Tl3WI2Br6 in P-1 by r2SCAN+U+rVV10 → volume 35.4 Å³/atom